Calculated properties

ErSeO3Cl (Pnma), (010) surface, 6.9 Å film by GGA-PBEsol => ionization energy 6.99 eV
(100)-oriented YInSe3 surface (P2_1/m), thickness t = 13.9 Å by r²SCAN => ionization energy 5.86 eV
RbKSb2S4 (C2), (100) surface, 19.0 Å film by GGA-PBEsol => electron affinity 3.16 eV
(110)-oriented Y2Ni3 surface (Cmce), thickness t = 8.8 Å by HSE => calculated band gap 0.00 eV
WRuCu2Al6 (Amm2), (010) surface, 8.5 Å film by HSE => density of states within about 0.2 eV of the Fermi level 0.293 states/eV per atom
HfTaNbC3 (P4mm), neutral C vacancy (next to 4 Nb and 2 Ta), 48-atom cell by r²SCAN => mean outward shift of the defect site's first shell of neighbours 0.092 Å, largest shift of a host atom 0.100 Å
Nb15In (Pm-3m) by r²SCAN => lattice constant a 6.633 Å
HfNiCuIn (F-43m), substitutional scandium impurity at the hafnium site, on 1 of 8 sublattice sites by OFR2 (remark: doubtful: it includes the strain energy of another functional's geometry) => substitution energy -0.26 eV
Zn2GeSi2O8 (P-1), neutral O vacancy (site 2 of 4), 26-atom cell, from the pure elements by SevenNet-0 (machine-learned potential) => formation energy 4.63 eV
WMoS3Se, freestanding sheet by r²SCAN+SOC (remark: doubtful) => ionization energy 5.93 eV
(100)-oriented Hf5NbIn2 surface (I4/mmm), thickness t = 10.8 Å by GGA-PBEsol => density of states within about 0.2 eV of the Fermi level 1.070 states/eV per atom
damiaoite (PtIn2), substitutional cadmium impurity at the platinum site, 25% Cd doping by WC => density of states within about 0.4 eV of the Fermi level 0.387 states/eV per atom
Pd6AuSb2 (C2/m) by GGA-PBEsol => lowest optical phonon at the zone centre (negative if imaginary) 25.44 cm⁻¹
Co4Ni4Cu5Ru (Pm) by GGA-PBEsol => density 9.611 g/cm³, mean distance to the nearest neighbour 2.440 Å, lattice constant a 4.343 Å, lattice constant b 2.471 Å, lattice constant c 14.38 Å, β of the conventional cell 95.47 °
ThCr2Si2-type GdIr2Si2, substitutional arsenic impurity at the silicon site, on 1 of 10 sublattice sites by HSE (remark: not the ground state) => density of states within about 0.4 eV of the Fermi level 0.250 states/eV per atom, spin polarisation near the Fermi level 5.14 %, net spin moment of the cell 35.84 μB, largest spin moment on one atom 7.111 μB
ZrIr2Co (C2/m) by r²SCAN (remark: doubtful: a missing or small moment may come from starting with too little spin, or none) => density of states within about 0.4 eV of the Fermi level 0.876 states/eV per atom, shear modulus (Hill average) 141.1 GPa, Young's modulus (Hill average) 358.2 GPa